Calculated properties

Calculations on Y3Ir8In in R3m with DFT (r2SCAN) yield a plasma frequency ω_p of 2.87 eV, an rms Fermi velocity ⟨v_F²⟩^(1/2) of 2.43 ×10⁵ m/s, a resistivity–mean free path product (ρλ) of 15.5 ×10⁻¹⁶ Ω m², a lowest Drude plasma frequency of 2.86 eV, a max. plasma freq. of 2.90 eV and a ρλ product along the best axis of 15.3 ×10⁻¹⁶ Ω m².

With DFT (r2SCAN), we obtain for SrCuIn in #12 a plasma frequency ω_p of 3.71 eV, an rms Fermi velocity ⟨v_F²⟩^(1/2) of 5.27 ×10⁵ m/s, a resistivity–mean free path product (ρλ) of 20.6 ×10⁻¹⁶ Ω m², a lowest Drude plasma frequency of 2.72 eV, a max. plasma freq. of 4.44 eV and a ρλ product along the best axis of 14.6 ×10⁻¹⁶ Ω m².